Simulation summary

transition-state theory on PBEsol with r2SCAN+rVV10's prefactor gives a single osmium atom on the (111) face of gold (remark: the same calculation in r2SCAN+rVV10 missed its lab check on barriers) an adatom hop rate per path along the easy diffusion direction at 25 °C of 2.6e+10 s⁻¹ and an adatom hop rate per path along the easy diffusion direction at 100 °C of 6.3e+10 s⁻¹.

r2SCAN on HSE06 geometries predicts that the Sr_Zr–Nb_Zr pair in baddeleyite (ZrO2) (charge 0, spin 1/2, about C1 symmetry, nucleus: Nb with 7 O at 1.83 to 2.30 Å, part of the defect, 3.92 Å from the atom with the most spin) (remark: transition-metal guests' couplings missed their lab check; this charge is never the stable one; in a test radical the isotropic part was over 25% off the all-electron value) has an isotropic hyperfine parameter a(⁹³Nb) of -0.37 MHz and an axial part (A∥ − A_iso)/2 of the niobium-93 hyperfine tensor of 0.22 MHz.

r2SCAN+rVV10 gives monoclinic Hf0.25Zr0.75O2, space group P21/c, doped with gallium (6.25% of cation sites) and containing 1.56% compensating oxygen vacancies (stress-free, one quasi-random Zr23Hf7Ga2O63 cell) a mean static k value at fixed strain of 18.9, a lowest eigenvalue of the clamped static dielectric tensor of 15.9, a second-largest principal static permittivity at constant strain of 19.7 and an ε_max^S (static, largest principal value) of 21.2.

DD-PBE0 on HSE06 geometries gives In on Ga's site next to Mn on Ga's site in wurtzite GaN (space group P63mc) (charge +1, spin 3/2, about C1 symmetry, nucleus: Ga with 4 N at 1.93 to 2.01 Å, 3.18 Å from the atom with the most spin) a ⁶⁹Ga quadrupolar coupling constant CQ of 17.6 MHz and a Voronoi spin population of the atom of 0.007 electrons.

LAK on r2SCAN geometries gives an In atom (bonded to 6 O at 2.14 to 2.26 Å) in amorphous oxide of In and Zn in the atomic ratio 2:1 (defect-free, quenched sample 3) (remark: such values missed their lab check, which had only other elements; a learned potential made the glass) a ¹¹⁵In NMR quadrupolar coupling parameter C_Q of 148 MHz.

HSE06 on r2SCAN geometries gives InGaZnO4 (R3m) with Sr on 11.1% of the Zn sites (1.4×10²¹ cm⁻³) (crystal with Ga and Zn in separate layers, periodic array of neutral dopants, at the undoped r2SCAN lattice, no spin-orbit coupling) (remark: not checked against measurements) a doping-induced valence band edge shift (aligned at the host cores) of -0.069 eV, an unfolded spectral weight of the valence band maximum of 83 %, a VBM weight on Sr of 0.6 %, a doping-induced conduction band edge shift (aligned at the host cores) of 0.075 eV, an unfolded spectral weight of the conduction band minimum of 95 % and a Sr share of the CB edge of 0.5 %.

HISS predicts that an O vacancy with added S near the interface of amorphous HfO2 on amorphous InGaZnO4 (0.8 Å into the amorphous InGaZnO4 from interface 1) (remark: one site in one model; shallow levels aren't counted; the passivant doesn't stay bonded at the defect; includes a wider rearrangement of the stack; a more oxidized form may be more stable) has a thermodynamically stable charge state with EF at the valence band maximum of amorphous InGaZnO4 of 6 e.

rev-vdW-DF2 gives the reaction Ir(EtCp)(cod)* → Ir(cyclo[CCH2CH2CHCHCH2CH2CH])(EtCp)* + H* on Ir(211) precovered with 7.7 NH per nm² (1.82 nm² cell, cod: 1,5-cyclooctadiene) (remark: this method missed its lab check on clean surfaces' barriers; the clean surface was searched harder than the layer; it binds differently on the clean surface) a ΔETS relative to the clean surface (gas-phase reference for both) of 4.02 eV.

rev-vdW-DF2 predicts that Al(hfac)I2 adsorbed on Al/Cu-terminated θ-CuAl2(101) (hfac: hexafluoroacetylacetonate) (remark: some starts fell apart, so it may be short-lived) has a change in zero-point vibrational energy (ZPVE) upon adsorption of -0.05 eV, a sum of net atomic Bader charges over the adsorbate of -1.40 e, an adsorption-induced work function change at a coverage of one adsorbate per 1.88 nm² of 0.68 eV and an upper end of the adsorbate's harmonic vibrational spectrum of 3105 cm-1.

r2SCAN gives Ca-doped wurtzite ZnS with Ca on 33.3% of cation sites (stress-free, one quasi-random Zn32Ca16S48 cell) (remark: not checked against measurements) a thickness coupling coefficient kt² of 15.6 %.

r2SCAN+rVV10//rev-vdW-DF2 gives CH3CC on Al/Rh-terminated RhAl(110) at an initial Al adatom coverage of 15.8 × 10¹⁴ cm⁻² (1.01 nm² cell) (remark: the same calculation in rev-vdW-DF2 missed its lab check on clean surfaces; the surface itself rearranges) an E_form using CH4 gas and H2 gas as references of 4.52 eV and an adsorption energy penalty vs. the clean surface (positive = weaker binding) of 0.76 eV.

RPBE//r2SCAN+rVV10 predicts that the ligand transfer F* + Al(CH3)3 → CH3* + AlF(CH3)2, which hands CH3 to a top Ga atom (originally bonded to 3 F and 2 O) on fluorinated β-Ga2O3 (010) surface with an F coverage of 11.6 nm⁻² (1.37 nm² cell) (remark: r2SCAN+rVV10 missed its lab check on barriers; a bond has opened before the start, over an unknown barrier; the saddle may be that of another motion; the surface is metastable, as it has a lower form) has an ETS − E_separated reactants of -1.05 eV and a barrier for the reverse step, starting from the adsorbed products of 0.43 eV.